DFT results

formula	space group	method	remark	highest optical phonon frequency at Γ [1/cm]
tetragonal Zr2CN	#123	LDA	without LO-TO splitting	529